DFT results

Within r2SCAN, Ge3 Mg2 Pd2 Sn1 Sr2 (space group C2) is found to have an average distance from Ge to its 5 nearest neighbors of 2.634 Å and an average distance from Sn to its 5 nearest neighbors of 2.771 Å.

Ge1 Mn2 Pr1 Si1 (space group Cmcm) was studied in PBEsol, where its average distance from Ge to its 5 nearest neighbors equals 2.422 Å.

Within PBEsol, Ge1 Mn2 Pd2 Si3 Sr2 (space group C2) is found to have an average distance from Ge to its 5 nearest neighbors of 2.523 Å and an average distance from Si to its 5 nearest neighbors of 2.464 Å.